DFT results

| crystal | space group | case | theory | remark | result |
|---|---|---|---|---|---|
| CrGaB2O6 | No. 148 | uniaxial strain ∥ [0001]: +1.5% | GGA-PBEsol | - | average strain perpendicular to the loading direction -0.305 % |
| ordered RbPbAs0.5P0.5 | No. 160 | - | GW (G0W0@PBE) | - | calculated smallest direct gap 0.725 eV |
| Be3Zn3S4Te2 | No. 156 | biaxial ε∥ = +1.5%, (0001) plane | PET-OMat-S (machine-learned potential) | - | volume 20.5 A^3/atom |
| ordered AlTe0.5Se0.5 | No. 156 | - | PET-OMat-S+D3(BJ) (machine-learned potential) | - | bulk modulus 28 GPa |
| ordered Sn0.5Ge0.5Te2 | No. 112 | - | TASK | - | calculated bandgap energy 0.00 eV |
| ZrSn3Se6Te2 | No. 156 | in the unit cell of ZrPt3Se6Te2 | MS-PBEl | - | density of states within about 0.4 eV of the Fermi energy 0.256 states/eV per atom |
| Li9NO3 | No. 221 | - | GGA-PBEsol | - | volume 8.2 A^3/atom |
| PtCo5 | P-62m | - | PET-OMat-S (machine-learned potential) | - | E_form -0.04 eV atom⁻¹ |
| Mn3FeAl4 | No. 123 | uniaxial strain ∥ [001]: -4.5% | PBEsol+DMFT | - | largest screened d-shell local moment in the paramagnetic phase 2.150 μB; largest equal-time local magnetic moment of any d shell 2.668 μB |
| MgLi5 | No. 189 | - | MACE-MPA-0 (machine-learned potential) | - | volume 20.1 A^3/atom |
| ordered W1.5Mo1.5Ni | No. 99 | shear strain of +4.5% between the [001] and [110] directions | DFT-LDA | - | density of states within about 0.2 eV of the Fermi energy 0.822 states/eV per atom |
| Zr2TiGe | Cmcm | - | r2SCAN meta-GGA | - | volume 19.0 A^3/atom |
| Y4Ag3Cd | No. 123 | - | PET-MAD-S 1.6 (machine-learned potential) | - | lowest zone-center optical phonon frequency (negative if imaginary) 48.27 cm-1 |
| Sr3ZrFe2O9 | No. 123 | - | SevenNet-l3i5 (machine-learned potential) | - | lowest zone-center optical phonon frequency (negative if imaginary) -119.5 cm-1 |
| TaW2Al5 | P4/mmm | - | EAM (force field) | doubtful: it relaxed to a cell whose proportions differ from the given one's by over 8% | elastic stiffness coefficient c11 128.8 GPa; elastic stiffness coefficient c12 157.8 GPa; elastic stiffness coefficient c13 97.52 GPa; elastic stiffness coefficient c33 143.5 GPa; elastic stiffness coefficient c44 38.64 GPa |
| ordered Cd0.25Hg0.25Zn0.5Te | No. 39 | ordered Cm structure with 62% unlike-atom pairs | GGA-PBEsol | - | CBM effective mass 0.04 m_0 |
| Ag3Sn | No. 194 | +1.6% biaxial (10-10) strain at constant perpendicular cell length | r2SCAN meta-GGA | doubtful | density of states within about 0.2 eV of the Fermi energy 0.270 states/eV per atom |
| MgCdSi2As4 | I-4 | - | HSE06 hybrid DFT | - | calculated smallest direct gap 1.945 eV |
| AgCd2GaS2Se2 | Cm | - | HSEsol | - | calculated smallest direct gap 0.872 eV |
| Ta4WC4 | No. 87 | - | r2SCAN meta-GGA | - | density of states within about 0.2 eV of the Fermi energy 0.239 states/eV per atom |
| Rb2CaMgSb2 | P-4m2 | - | GGA-PBEsol | doubtful | ⟨ε∞⟩ 7.077; n_avg (long-wavelength limit, mean over directions) 2.660 |
| YAgSi | No. 189 | in the unit cell of LuAgSi | GGA-PBEsol | - | density of states within about 0.2 eV of the Fermi energy 0.164 states/eV per atom |
| Al4MnPd5 | P4/mmm | - | HSE06 hybrid DFT | not the ground state | net magnetic moment μ 0.47 μB/atom |
| YGaCO | No. 186 | - | HSE06 hybrid DFT | - | strong optical absorption onset E_onset at 10 μm⁻¹ 3.810 eV; reflectance at 589 nm 21.50 %; RI at 589 nm 2.729; optical extinction coefficient at a wavelength of 589 nm 0.000; RI at 193 nm 2.408; optical extinction coefficient at a wavelength of 193 nm 1.190 |